{"formula": "YAgSeS", "sg": "P21", "xc": "r2SCAN + SOC", "intrinsic conductivity normalised by the relaxation time τ at 900 K [×10¹⁸ per Ω m s]": 0.00057}